DFT results

Cd4PbTe5 (R3m) by PBEsol → average volume per atom 36.3 Å³ per atom